Mg2Zn3SSe4 (R3m), +3% biaxial strain in the (10-10) plane, other dimensions held / DFT-r2SCAN / mh* (harmonic average over directions) 0.427 m_0 / E(ε) − E(0) 17.09 meV atom⁻¹ / half-trace of the in-plane stress tensor (compression negative) 3.745 GPa
MgSn5O6 (P4mm), at 3 GPa / rev-vdW-DF2 (remark: doubtful: the gap is so narrow that the bands may be inverted) / mh* (harmonic average over directions) 1.727 m_0
magnesium zinc selenide Mg2Zn3Se5 (#44), constrained to the Mg2Zn3S5 lattice / DFT-r2SCAN / mh* (harmonic average over directions) 0.392 m_0
SnSi5N8 (Pm) / DFT-r2SCAN / mh* (harmonic average over directions) 1.218 m_0 / median optical transition energy 9.907 eV